Q: What does optB88-vdW//rev-vdW-DF2 give for CH$_{3}$OH* dissociating to CH$_{3}$* + OH* on Ru(10-15) carrying 1.8 preadsorbed ethylbenzene per square nanometre (1.69 nm² cell, PhEt: ethylbenzene) (remark: the same calculation in rev-vdW-DF2 missed its lab check on clean surfaces' barriers; the clean surface was searched harder than the layer; only an estimate, as no saddle converged; the clean surface's cell may differ in width)?
A: The E$_{TS}$(covered) − E$_{TS}$(clean), both relative to the gas phase is 0.59 eV.